Computed values

Within transition-state theory on optB88-vdW//r²SCAN+rVV10 (no better than guessing on published processes), the initial uptake of (cyclopentadienyl)trimethoxohafnium with no inhibitor on bare Cu(111) surface relative to amorphous Ta₂O₅ with 4.7 OH nm⁻² (10 Pa precursor partial pressure) (remark: r2SCAN+rVV10 missed its lab check on sticking probabilities; first steps on ideal surfaces, not a film's selectivity; one patch of a glass that a learned potential made; the slab has a lower form; this approach missed its lab check on selectivity) is found to have a decadic logarithm of the uptake rate ratio r(Cu(111))/r(Ta₂O₅) at 250 °C of -6.0.
The reaction [C8H17S]* + Mo(CO)6 → [C8H17S]Mo(CO)5* + CO at a full inhibitor layer of 1-octanethiol (bound by OctSH → C8H17S* + ½ H2; 5.6 per nm²), less one molecule per cell, on pristine (100) surface of TiN (1.78 nm² supercell, gas pressure 10 Pa) was studied in transition-state theory on optB88-vdW//r²SCAN+rVV10 (remark: not checked against measurements; from a constrained structure, not a true saddle; the reference layer relaxed to a lower form; with estimated vibrations), where its log10 γ (γ = reaction probability per collision) at 250 °C equals -32.3.
The reaction Ta(NtBu)(NMe2)3 → Ta(NtBu)(NMe2)2* + NMe2* (Ta(NtBu)(NMe2)3 = (tert-butylimido)tris(dimethylamido)tantalum) on clean (111) facet of Cu (1.48 nm² supercell, gas pressure 10 Pa) was studied in transition-state theory on rev-vdW-DF2//r²SCAN+rVV10 (remark: this method missed its lab check on sticking probabilities), where its log10 of the rate constant from the adsorbed state in s⁻¹ at 250 °C equals 7.4.
The reaction O-[C3H9Si]* + Hf(NMe2)4 → O-Hf(NMe2)3* + [C3H9Si]NMe2 (Hf(NMe2)4 = tetrakis(dimethylamido)hafnium) at a full inhibitor layer of (dimethylamino)trimethylsilane (bound by SiMe3(NMe2) + H* → SiC3H9* + C2H7N; 3.1 per nm²) on hydroxylated m-HfO₂(-111) (2.3 terminal OH/nm², 2.3 bridging OH/nm²) (1.31 nm² supercell) was studied in HSE06-D3(BJ)//r²SCAN+rVV10 (remark: not checked against measurements; from a constrained structure, not a true saddle), where its transition-state energy relative to the separated reactants equals 2.79 eV and its barrier height measured from the adsorbed state equals 3.54 eV.
Within rev-vdW-DF2//r²SCAN+rVV10, (tert-butylimido)tris(dimethylamido)tantalum adsorbed on a full inhibitor layer of butanethiol (bound by BuSH → C4H9S* + ½ H2; 5.9 per nm²) on clean (110) facet of Mo (1.54 nm² supercell) (remark: not checked against measurements) is found to have a molecular adsorption energy, E(surface + molecule) − E(surface) − E(molecule) of -0.55 eV.
Within ωB97M-V//r²SCAN+rVV10, the reaction C2H3O2* + N2H4 → AcOH + NHNH2* at a full inhibitor layer of acetic acid (bound by AcOH + OH* → C2H3O2* + H2O; 0.7 per nm²) on methylated amorphous SiO2 (a model of SiOCH), with 2.8 Si-CH3 and 1.4 OH per nm² (1.45 nm² cell) (remark: r2SCAN+rVV10 missed its lab check on layers' densities and losses; a higher saddle may lie on the way; one patch of a glass that a learned potential made; the slab may have a lower form) is found to have a barrier height measured from the adsorbed state of 0.88 eV and a transition-state energy relative to the separated reactants of 0.40 eV.
Within optB88-vdW//r²SCAN+rVV10, the reaction Hf(NMe2)4 → Hf(NMe2)3* + NMe2* (Hf(NMe2)4 = tetrakis(dimethylamido)hafnium) at a full inhibitor layer of aniline (bound by aniline → C6H6N* + ½ H2; 2.7 per nm²) on clean (110) facet of W (1.48 nm² supercell) (remark: not checked against measurements; the inhibitors move aside, over an unknown barrier) is found to have a transition-state energy relative to the separated reactants of 0.81 eV, a barrier height measured from the adsorbed state of 1.92 eV, a ΔE_TS = E_TS(with inhibitor) − E_TS(without inhibitor), best site on each surface of 3.77 eV and a reaction energy from the separated reactants to the adsorbed products of -0.32 eV.
The reaction Zr(NMe2)4 → Zr(NMe2)3* + NMe2* (Zr(NMe2)4 = tetrakis(dimethylamido)zirconium) at a full inhibitor layer of acetylacetone (enol) (bound by Hacac + OH* → C5H7O2* + H2O; 3.0 per nm²) on hydroxylated monoclinic ZrO2(-111), with 4.5 bridging OH per nm² (1.33 nm² cell, gas at 10 Pa) was studied in transition-state theory on optB88-vdW//r²SCAN+rVV10 (remark: not checked against measurements; from a constrained structure, not a true saddle; with estimated vibrations), where its log10 of the rate constant from the adsorbed state in s⁻¹ at 250 °C equals -31.8.